Computed values

| Compound | Space group | Case | Theory | Number of unpaired spins in charge state 0 | Number of unpaired spins in charge state -1 |
|---|---|---|---|---|---|
| Ag2Ga2Te3Se | #5 | Fe atom occupying a Ga lattice site | r2SCAN+rVV10 with HSE06 band edges | 5 | 4 |